Computed values

| Compound | System | Theory | Result |
|---|---|---|---|
| Nb5B2Si T2 phase | - | DFT-PBEsol | formation enthalpy -0.7 eV/atom |
| GeBiSbTe4 | ultrathin sheet | DFT-PBE | electron band mass 0.11 m_e |